Pd2Pt2Al (space group #12)
functional: DFT-PBEsol
mean distance d_avg of the 12 nearest atoms from the Pd site: 2.740 Å